With r²SCAN+rVV10, we obtain for paramontroseite vanadium dioxide a density of states within about 0.4 eV of the Fermi energy of 0.399 states/eV per atom, a spin polarisation in the vicinity of the Fermi level of 99.90 % and a maximum spin magnetic moment on a single atom of 0.909 Bohr magnetons.

Calculations on a neutral V_La center in GaYLa2N [No. 123] (periodic cell with 30 atoms) with LAK yield a density of states within about 0.4 eV of the Fermi energy of 0.489 states/eV per atom.

Calculations on a Cu_Ti center in TiS2 (titanium disulfide) [No. 164] (1-in-9 replacement) with r²SCAN+D3(BJ) yield a density of states within about 0.4 eV of the Fermi energy of 0.262 states/eV per atom, a spin polarisation in the vicinity of the Fermi level of 13.63 %, a total spin moment per cell of 1.873 Bohr magnetons and a maximum spin magnetic moment on a single atom of 0.508 Bohr magnetons.

Calculations on a neutral La_Sr center in Ti2LaSrO6 [No. 31] (periodic cell with 40 atoms) with HSE06 yield a density of states within about 0.4 eV of the Fermi energy of 0.269 states/eV per atom.

With r²SCAN, we obtain for a Ga_Mg center in Al3Ag4MgCa2 [No. 115] (1-in-4 replacement) a density of states within about 0.4 eV of the Fermi energy of 0.484 states/eV per atom.

With v2-sregTM, we obtain for ZrLaN2 [No. 166] a density of states within about 0.4 eV of the Fermi energy of 0.280 states/eV per atom.

Calculations on a neutral Zr_In center in InZr4SiC2 [No. 187] (periodic cell with 32 atoms) with r²SCAN+D3(BJ)-ATM yield a density of states within about 0.4 eV of the Fermi energy of 0.415 states/eV per atom.

Calculations on a neutral N_C center in Sc4CN [No. 12] (periodic cell with 36 atoms) with r²SCAN yield a density of states within about 0.4 eV of the Fermi energy of 0.592 states/eV per atom.